crystal  space group  method  shear modulus [GPa]  Young's modulus [GPa]
tetragonal AuAgNa4  P4/mcc  r²SCAN  10  27